Computed values

Ca1 Mo1 O3 in Pnma, #62, (110) slab by r2SCAN (remark: perhaps lowered by a distortion) => surface energy σ 1.45 J/m^2
Ca1 Na1 O4 Sb1 in P4_122, #91, (001) slab, a different cut by r2SCAN (remark: may be polar) => surface energy σ 1.02 J/m^2
Ga3 N1 Ti2 in P-3m1, #164, (01-12) slab by r²SCAN+rVV10 => surface energy σ 1.30 J/m^2
In1 Ir1 Mg1 Ni1 in F-43m, #216, (331) slab, without spin polarization by PBEsol => surface energy σ 1.54 J/m^2
Hf1 In1 Pt2 in Fm-3m, #225, (331) slab by PBEsol => surface energy σ 1.47 J/m^2
CaFeO2 in R-3m, (10-14) surface by r2SCAN => surface energy σ 0.77 J/m^2
La1 N5 Nb1 Ti3 in Pmm2, #25, (105) slab by r2SCAN => surface energy σ 1.25 J/m^2
Al1 Ge1 Mg1 O6 Y1 in C2, #5, (22-1) slab by r2SCAN => surface energy σ 1.13 J/m^2
SbSeBr (antimony selenide bromide) in P2_1/m, #11, (102) slab by r²SCAN+D4 (remark: perhaps lowered by a distortion) => surface energy σ 0.12 J/m^2
C1 Ge3 Y5 in P6_3/mcm, #193, (11-20) slab by r2SCAN => surface energy σ 1.22 J/m^2
Ca2 Ga1 N4 P1 in I-4, #82, (101) slab by r2SCAN (remark: may be polar) => surface energy σ 1.46 J/m^2
La3Si2O in C2/c, (010) surface by r2SCAN => surface energy σ 0.73 J/m^2
CaPbGe in Cmcm, (041) surface by r2SCAN (remark: perhaps lowered by a distortion) => surface energy σ 0.45 J/m^2
Ra(NO3)2 (radium nitrate) in Pnma, #62, (011) slab by r²SCAN+rVV10 => surface energy σ 0.32 J/m^2
Bi10 Se3 in R-3m, #166, (0001) slab by r²SCAN+D4 => surface energy σ 0.19 J/m^2
Ca3Lu2Ge5 in Pnma, (010) surface by r2SCAN => surface energy σ 0.86 J/m^2
B5 O12 Tm3 in Pmna, #53, (001) slab, a different cut by r2SCAN (remark: may be polar) => surface energy σ 2.11 J/m^2
Cu1 In1 Pt2 in P4/mmm, #123, (212) slab by r2SCAN => surface energy σ 1.47 J/m^2
Nb9 O1 in Im-3m, #229, (310) slab by r2SCAN => surface energy σ 2.37 J/m^2
YGa2Al in P-3m1, (10-11) surface by r2SCAN => surface energy σ 0.88 J/m^2
As6 Si1 Zr7 in R-3, #148, (12-32) slab by r2SCAN => surface energy σ 0.79 J/m^2
Al1 Li3 Sb2 in Cmce, #64, (110) slab by r²SCAN+rVV10 => surface energy σ 0.60 J/m^2
Cl4 In3 K1 in R3m, #160, (40-41) slab by r²SCAN+rVV10 => surface energy σ 0.24 J/m^2
Ti4Ru3 in R-3, (3-1-21) surface by r2SCAN => surface energy σ 2.69 J/m^2